formula  symmetry  case  method  remark  defect–fault interaction energy at the energetically preferred fault site, negative if attractive [eV]
cubic Si  Fd-3m  interstitial O atom at a coherent twin interface on the (111) plane, q = 0  PBEsol on rescaled r2SCAN geometries (VASP)  not checked against measurements  0.012